Formula & Functional & Remark & Maximum energy along the proposed reaction path, relative to the separately adsorbed reactants [eV] \\
\hline
the reaction CH3OH* + Cl* → CH3O* + HCl* on Mo(111) & rev-vdW-DF2 & this method missed its lab check; freeing the products takes more than this barrier; a lower minimum lies just before the saddle; no saddle was found on the path; a reactant or product has no intact minimum & 1.33 \\